First-principles data

According to rMGGAC, a Bi substitutional on Sn (Bi_Sn) in 2H-SnS2 (P-3m1, no. 164) (1 in 9) has a largest atomic spin magnetic moment of 0.122 μ_B.

At the GGA-PBEsol level, the (11-20) surface of TlCoBiCl6 (P312) (10.0 Å film) shows a largest atomic spin magnetic moment of 2.450 μ_B.

At the HSE level, a Mg substitutional on La (Mg_La) in Ba2LaRuO6 (barium lanthanum ruthenium oxide) (P-1, no. 2) (1 in 4) (remark: not the ground state; doubtful: differences from other cells or methods may come from unequal k-meshes, smearings or other settings) shows a largest atomic spin magnetic moment of 1.821 μ_B.

At the mTASK level, a neutral Br monovacancy (V_Br) (site 2 of 2) in ordered AgBr0.75I0.25 (I-42m, no. 121) (32-atom cell) shows a largest atomic spin magnetic moment of 0.064 μ_B.

When FeSO4 (orthorhombic, Cmcm) is measured, the ordered moment is 4.1 μB (for Fe, 4.2 K). According to r²SCAN, β-FeSO4 has a largest atomic spin magnetic moment of 3.526 μ_B.

At the HSE level, the (001) surface of ZnVO3 (zinc vanadium oxide) (Pnma, no. 62) (5.0 Å film) shows a largest atomic spin magnetic moment of 0.792 μ_B.

According to HSE, LaCrOSe2 (C2/m, no. 12) has a largest atomic spin magnetic moment of 3.120 μ_B.

According to GGA-PBEsol, Cr4MoWS4Se8 (Cm, no. 8) has a largest atomic spin magnetic moment of 0.000 μ_B.